First-principles data

Calculations on Ga2Ti2N in Cm with r2SCAN meta-GGA yield a density of 6.13 g/cm³ and a DOS at the Fermi level of 0.33 per eV per atom.
Calculations on MoNa4Se5 in P1 with r2SCAN meta-GGA yield a density of 3.69 g/cm³, a ΔE vs. competing phases of 50 meV per atom and an energy of cohesion of 3.21 eV per atom.
With r²SCAN+rVV10, we obtain for ZrS3 in P2_1/m a density of 3.72 g/cm³, a ΔE vs. competing phases of -92 meV per atom and an energy of cohesion of 5.24 eV per atom. In the lab, it shows a density of 3.66 g/cm³ (monoclinic, 298 K).
With r2SCAN meta-GGA, we obtain for SiB2 in C222 (no spin) a density of 2.31 g/cm³, an energy of cohesion of 5.62 eV per atom and a DOS at the Fermi level of 0.342 per eV per atom.
Calculations on Nb2MgN4 in C2/m with r2SCAN meta-GGA yield a density of 5.28 g/cm³ and an energy of cohesion of 5.90 eV per atom.
Calculations on PdTe4 in P-3m1 (no spin) with r²SCAN+rVV10 yield a density of 7.40 g/cm³, an energy of cohesion of 3.06 eV per atom and a DOS at the Fermi level of 0.313 per eV per atom.
With rev-vdW-DF2, we obtain for Nb3TeI6Br in P3m1 a density of 6.03 g/cm³ and a ΔE vs. competing phases of 23 meV per atom.
Calculations on Cu4BiO3 in C2/m (spin polarisation off) with r²SCAN+rVV10 yield a density of 8.11 g/cm³, an energy of cohesion of 4.08 eV per atom and a DOS at the Fermi level of 0.092 per eV per atom.
Calculations on TiCoN2 in P3m1 with r2SCAN meta-GGA yield a density of 5.54 g/cm³, a ΔE vs. competing phases of 122 meV per atom, an energy of cohesion of 5.62 eV per atom and a DOS at the Fermi level of 0.15 per eV per atom.
Calculations on alpha-SeO2 with r²SCAN+rVV10 yield a density of 4.24 g/cm³, a ΔE vs. competing phases of -197 meV per atom and an energy of cohesion of 3.55 eV per atom. Experiment gives it a density of 4.161 g/cm³ (downeyite, X-ray).
Calculations on Mo2SrO7 in Cmc2_1 with r2SCAN meta-GGA yield a density of 4.80 g/cm³, a ΔE vs. competing phases of 141 meV per atom and an energy of cohesion of 5.64 eV per atom.
With r2SCAN meta-GGA, we obtain for NiMnCrNbTi in P4mm a density of 7.38 g/cm³, a ΔE vs. competing phases of 73 meV per atom, an energy of cohesion of 4.60 eV per atom and a DOS at the Fermi level of 0.66 per eV per atom.
With r²SCAN+rVV10, we obtain for Si2Sb2Te in P-6m2 a density of 5.38 g/cm³, a ΔE vs. competing phases of 270 meV per atom, an energy of cohesion of 3.32 eV per atom and a DOS at the Fermi level of 0.33 per eV per atom.
Calculations on RhHfO5B in Pc with r2SCAN meta-GGA yield a density of 7.93 g/cm³, a ΔE vs. competing phases of 34 meV per atom and an energy of cohesion of 6.51 eV per atom.
With r2SCAN meta-GGA, we obtain for Cu2FeHf in P-1 a density of 10.96 g/cm³, a ΔE vs. competing phases of 48 meV per atom, an energy of cohesion of 4.85 eV per atom and a DOS at the Fermi level of 0.56 per eV per atom.
Calculations on Ir3Mn2B2 in Cmmm with r2SCAN meta-GGA yield a density of 13.94 g/cm³, an energy of cohesion of 5.94 eV per atom and a DOS at the Fermi level of 0.441 per eV per atom.
With r2SCAN meta-GGA, we obtain for Mn4N3 in P4/mmm a density of 6.12 g/cm³, a ΔE vs. competing phases of 17 meV per atom, an energy of cohesion of 4.47 eV per atom and a DOS at the Fermi level of 0.32 per eV per atom.
Calculations on BiAlK in Amm2 with r2SCAN meta-GGA yield a density of 4.26 g/cm³, a ΔE vs. competing phases of 128 meV per atom, an energy of cohesion of 2.48 eV per atom and a DOS at the Fermi level of 0.09 per eV per atom.
With r2SCAN meta-GGA, we obtain for AuGe2O6B in P31m a density of 6.15 g/cm³, a ΔE vs. competing phases of 363 meV per atom and an energy of cohesion of 4.82 eV per atom.
With r²SCAN+rVV10, we obtain for RhAg2SiSe5 in I4/mmm a density of 5.66 g/cm³, a ΔE vs. competing phases of 267 meV per atom, an energy of cohesion of 3.52 eV per atom and a DOS at the Fermi level of 0.46 per eV per atom.
Calculations on Mg3HfO5 in Cmcm with r2SCAN meta-GGA yield a density of 6.17 g/cm³, a ΔE vs. competing phases of 75 meV per atom and an energy of cohesion of 6.03 eV per atom.
Calculations on TaMg3O5 in Cm with r2SCAN meta-GGA yield a density of 5.71 g/cm³, a ΔE vs. competing phases of 91 meV per atom and an energy of cohesion of 5.93 eV per atom.
With r2SCAN meta-GGA, we obtain for SnSrO in P2_1/m a density of 5.21 g/cm³, a ΔE vs. competing phases of 110 meV per atom, an energy of cohesion of 4.51 eV per atom and a DOS at the Fermi level of 0.02 per eV per atom.
Calculations on Cr3V2Si in P-3m1 (spin polarisation off) with r2SCAN meta-GGA yield a density of 6.66 g/cm³, an energy of cohesion of 4.19 eV per atom and a DOS at the Fermi level of 1.025 per eV per atom.